Simulation summary

intermetallic Y3PdAl5 [P-62m, #189] by PBEsol => density of states within about 0.2 eV of the Fermi energy 0.319 states/eV per atom, Hill shear modulus 62.53 GPa, VRH Young's modulus 152.2 GPa, elastic stiffness constant C11 158.2 GPa, elastic stiffness constant C12 52.22 GPa, elastic stiffness constant C13 58.50 GPa
Ge2Si3 [I-4m2] by SCAN+rVV10 => theoretical maximum gap around the Fermi energy 0.652 eV, theoretical electronic gap between occupied and empty levels 0.652 eV
ordered Hf0.75Zr0.25Se2 [R-3m, #166] by v2-sregTM => conduction-band effective mass 0.41 m0
intermetallic FePt6Cu [P4/mmm, #123], Zn_Cu, sublattice concentration 1/4 by r²SCAN => density of states within about 0.4 eV of the Fermi energy 0.734 states/eV per atom, degree of spin polarisation around EF -4.36 %, total spin moment ms of the cell 18.33 μB, maximum spin magnetic moment on a single atom 3.491 μB